DFT results

Crystal; Symmetry; System; Method; Remark; Result
Cs2TiBr6; Fm-3m; -; DFT (r2SCAN); -; static dielectric constant κ 7
titanium telluride (Ti3Te); Pm-3m; -; DFT (LDA); -; average volume per atom 17 Å³ per atom
CdTlAsSe; R3m; -; DFT-PBEsol; without LO-TO splitting; highest phonon wavenumber at q = 0 (without LO–TO splitting) 191 cm⁻¹
calcium palladium arsenide (Ca3PdAs4); Immm; -; DFT-PBEsol; -; K_0 58 GPa
magnesium cadmium sulfide (MgCdS2); R3m; uniaxial strain ε = -0.5% along [0001]; revTPSS; -; average volume per atom 24 Å³ per atom
NaLiCuPS4; I-4; -; DFT-PBEsol; -; "softest optical mode frequency at q = 0 (negative if unstable) 65.26 cm⁻¹; average high-frequency dielectric constant 5.768; directionally averaged long-wavelength refractive index 2.402; birefringence n_∥ − n_⊥ relative to the optic axis 0.000"
intermetallic ScZrGa; I4mm; lattice fixed to that of ScZrAl; DFT (r2SCAN); -; "density of states within about 0.2 eV of the Fermi energy 0.757 states/eV per atom; average Fermi velocity 3.297 10⁵ m/s"
ZrSn2C3; Imm2; -; PBE0-1/3; without LO-TO splitting; highest phonon wavenumber at q = 0 (without LO–TO splitting) 669 cm⁻¹
SnSiGe2; Pmm2; -; hybrid DFT (HSE06); -; theoretical E_g 0.2 eV
barium cadmium bismuth hydride (BaCdBiH); P3m1; -; DFT (LDA); -; m_h* (harmonic average over directions) 0.210 m₀
francium thallium gallium chloride (Fr2TlGaCl6); Fm-3m; -; PBEsol+SOC; -; softest optical mode frequency at q = 0 (negative if unstable) 27.79 cm⁻¹
Ta2Mo2CN3; Pmm2; -; SCAN; doubtful: it includes the strain energy of another functional's geometry; E_form -0.6 eV/atom
Cd2MnI2Cl4; C2/m; -; r2SCAN+rVV10; doubtful; m_h* (harmonic average over directions) 1.372 m₀
intermetallic Sr2ZnGa3Al4; P-4m2; -; AM05; -; E_form -0.3 eV/atom
zirconium scandium gallium phosphide (Zr6ScGa2P3); C2/m; -; DFT (LDA); -; density of states within about 0.4 eV of the Fermi energy 0.807 states/eV per atom
B3PAsSb; P3m1; -; DFT (r2SCAN); -; "ρ 4.976 g/cm³; mean NN distance 2.048 angstrom; cell length a 3.442 angstrom; unit-cell edge length c 8.459 angstrom; B-site bond length averaged over the 4 nearest neighbours 2.112 angstrom"